Calculated properties

1. cubic HfB12(110)/orthorhombic GeS(001) interface: r²SCAN+rVV10 shortest distance across the interface 1.87 Å
2. ZnO(0001) with a ZrH overlayer: DFT (r2SCAN) interfacial energy γ -4.07 J/m2